Simulation summary

Formula  Symmetry  System  Method  Result
MgPdInSn  P3m1  -  r2SCAN meta-GGA  reflectance at 450 nm 67 %; reflectance at 550 nm 70 %; reflectance at 633 nm 67 %; reflectance at 650 nm 66 %
C₁₄H₁₄O₆  P-1  -  HSE06 hybrid DFT  calculated minimum direct band gap 2.45 eV; calculated band gap with SOC 2.45 eV
LiIn₂SnBr₅  Cmc2₁  tin-119 Mössbauer spectra  r2SCAN+rVV10  Sn IS vs. CaSnO₃ or SnO₂ 4.01 mm/s; quadrupole splitting ΔEQ of Sn 0.49 mm/s; Vzz at the Sn nucleus -5.79 ×10²¹ V/m²; ηQ(Sn) 0.41
RhAuBi₆  R-3  -  r2SCAN+rVV10  rhodium 4d occupation number per atom 8.5; occupied Rh 4d band center relative to the Fermi level -2.48 eV; gold 5d occupation number per atom 9.6; occupied Au 5d band center relative to the Fermi level -4.91 eV; bismuth 6s occupation number per atom 1.9; occupied Bi 6s band center relative to the Fermi level -10.91 eV